| crystal | case | theory | remark | result |
|---|---|---|---|---|
| surface reaction CH₃CH₂I_ads → CH₃CHI_ads + H_ads on Rh(111) with 9.9 × 10¹⁴ cm⁻² of preadsorbed F | 1.01 nm² cell | r2SCAN+rVV10//rev-vdW-DF2 | the same calculation in rev-vdW-DF2 missed its lab check on clean surfaces' barriers; the slab's lower magnetic state isn't used | forward activation barrier from the adsorbed reactant 0.81 eV |
| the reaction CH3O* → HCHO* + H* on Al/Cu-terminated θ-CuAl2(101) | - | optB88-vdW//rev-vdW-DF2 | the same calculation in rev-vdW-DF2 missed its lab check | forward activation barrier from the adsorbed reactant 1.77 eV |
| the reaction Ni(iPr-dad)2* → Ni(iPr-dad)* + iPr-dad* on Ni(111) | iPr-dad: 1,4-diisopropyl-1,4-diazabutadiene | rev-vdW-DF2 | this method missed its lab check; the barrier may be far too high, as the path may not begin at the reactant's lowest pose; DFT didn't follow the whole path | forward activation barrier from the adsorbed reactant 1.77 eV; ETS relative to the gas-phase reactant -1.22 eV |
| reaction Al(EtCp)I2* → AlI2* + (EtCp)* on Al-terminated Ni2Al3(10-11) | - | r2SCAN+rVV10//rev-vdW-DF2 | the same calculation in rev-vdW-DF2 missed its lab check; an adsorbate's ring lies on the surface, and has nearly left its metal | forward activation barrier from the adsorbed reactant 0.39 eV |
| surface reaction H₂O(ads) → OH(ads) + H(ads) on Cp-covered Ir(111) (1.9 Cp nm⁻²) | 1.61 nm² cell | r2SCAN+rVV10//rev-vdW-DF2 | the same calculation in rev-vdW-DF2 missed its lab check on clean surfaces' barriers; the layer rearranges into a lower form than its reference; the layer has a lower arrangement that the search missed; counts from the reactant's rearranged layer; the top may be too high, as its layer is in a higher form than the reactant's | forward activation barrier from the adsorbed reactant 0.79 eV |
| the reaction Si3H8* → SiH3SiH2SiH2* + H* on Ru/Si-terminated CsCl-type RuSi(110) precovered with 7.2 Cl per nm² | 0.97 nm² cell | rev-vdW-DF2 | this method missed its lab check on clean surfaces' barriers; the surface itself rearranges; the layer rearranges into a higher form than its reference, and a lower one may exist; it may split as it lands; the barrier may be too high, as the path starts above the reactants' lowest state; the saddle has no imaginary mode on a rigid slab; the saddle is mainly another motion than the bond's breaking | forward activation barrier from the adsorbed reactant 1.07 eV |
| CH₃C(CH₃)N* → CH₃C(CH₂)N* + H* on Al/Cu-terminated η2-CuAl(001) (axes b < c < a) | - | RPBE//rev-vdW-DF2 | - | forward activation barrier from the adsorbed reactant 1.35 eV |
| the reaction CCHCH2CHCCHCO* → CCHCH2CHCCHC* + O* on Pt(111) | - | r2SCAN+rVV10//rev-vdW-DF2 | the same calculation in rev-vdW-DF2 missed its lab check | forward activation barrier from the adsorbed reactant 2.72 eV |
| dissociation CoO(Me-amd)* → CoO* + Me-amd* on the Co(0001) surface | Me-amd: N,N'-dimethylacetamidinate | RPBE//rev-vdW-DF2 | the saddle has no imaginary mode on a rigid slab | forward activation barrier from the adsorbed reactant 0.98 eV |
| AlHI–I bond-breaking step AlHI₂* → AlHI* + I* on Al-terminated D023-ZrAl₃(110) | - | RPBE//rev-vdW-DF2 | - | forward activation barrier from the adsorbed reactant 0.15 eV; ETS relative to the gas-phase reactant -1.62 eV |
| surface reaction HCOOH(ads) → HCOO(ads) + H(ads) on Cp-covered Mo(110) (2.3 Cp nm⁻²) | 1.75 nm² cell | rev-vdW-DF2 | this method missed its lab check on clean surfaces' barriers | forward activation barrier from the adsorbed reactant 0.51 eV |
| reaction SiCl* → Cl* + Si* on Si-terminated TaSi2(10-12) precovered with 11.8 Si per nm² | 1.53 nm² cell | RPBE//rev-vdW-DF2 | the surface itself rearranges; the layer rearranges into a higher form than its reference, and a lower one may exist | forward activation barrier from the adsorbed reactant 0.91 eV; activation energy of the reverse reaction from the separately adsorbed products 1.14 eV; ETS(covered) − ETS(clean), both relative to the gas phase 0.18 eV |